First-principles data

According to LDA, ordered LaBi2O4Br0.5Cl0.5 (I4/mmm) has a theoretical E_gap of 1.1 eV.